First-principles data

crystal & case & theory & remark & solute binding energy relative to a substitutional site in bulk Mo, negative if bound [eV] \\
\hline
Cr at the Σ5 (310)[001] symmetric tilt grain boundary in bcc Mo & substituting on the most open Mo site, one solute atom per 0.78 nm² & r²SCAN & this method missed its lab check & 0.01 \\